Formula; Symmetry; Case; Method; Result
Al₅InSb₄As₂; #8; -; PET-OMat-S (machine-learned potential); lowest zone-center optical phonon frequency (negative if imaginary) 41.10 cm^-1
PbSi₂C₃; #44; [010] axis strained uniaxially by +1.6%; PET-MAD-S 1.6+D3(BJ) (machine-learned potential); lowest zone-center optical phonon frequency (negative if imaginary) 156.0 cm^-1
MoSSe; -; 2D sheet, in-plane εxx = εyy = +4.8%; DFT-LDA; lowest zone-center optical phonon frequency (negative if imaginary) 113.7 cm^-1
LaAu₂Si₂; #139; (001) plane strained biaxially by -1%; MS2; D(E) averaged from about 0.2 eV below to about 0.2 eV above EF 0.255 states/eV per atom
MgZn₅O₆; #146; (0001) plane strained biaxially by +2%; rigid-ion Morse (force field); mean atomic volume 11.8 Å3/atom
ordered CdS₀.₅Te₀.₅; #115; (110) plane strained biaxially by +0.5%; DFT-LDA; lowest zone-center optical phonon frequency (negative if imaginary) 35.41 cm^-1
ordered TiTa₁.₅Nb₁.₅C₂; #156; [0001] axis strained uniaxially by -1.5%; GGA-PBEsol; "strain energy Es 3.520 meV/atom; tension-positive uniaxial stress -5.852 GPa"
SnPb2S3; I4/mmm; -0.75% uniaxial strain along [001]; SCAN; mean atomic volume 25.5 Å3/atom